Computed values

* CsNi2CoO6 (space group P-31m), temperature: 300: r2SCAN+U MFP above which phonons contribute half of κL at room temperature from the Boltzmann transport equation with r²SCAN+U 63.1 nm